Computed values

- Rb2Au2SeS in Amm2: DFT-HSE06 (remark: doubtful: it includes the strain energy of another functional's geometry) excess enthalpy over a mechanical mixture of Cmcm RbAuS and Cmcm RbAuSe 2.078 meV atom⁻¹